Ag1 Mg1 Rb1 Te2, (100) film, ≈9-Å-thick layer by GAM → calculated band gap 1.12 eV
Sn5GeSi6C4 in Fmm2 by r²SCAN → calculated band gap 0.00 eV
Mo2 S4 Te2 W1 in Cm, sheet, 2-layer stack by r²SCAN+rVV10 → calculated band gap 1.33 eV
Sc2NS in P63/mmc by HSE06 → calculated band gap 0.00 eV
Hg2 Mg1 Se4 Zn1 in I-42m by HSE12s → calculated band gap 1.33 eV
(110)-oriented Li1 Mg1 Pt1 Sb1 surface in F-43m, t_film = 6.9 Å by r²SCAN+rVV10 → calculated band gap 0.00 eV
Sn2PtS6 in C2/m, sheet, 1 layer by HSE12s → calculated band gap 2.46 eV
(11-20)-oriented Au1 In2 Ni1 Pd1 surface in P3m1, t_film = 4.3 Å by r²SCAN → calculated band gap 0.00 eV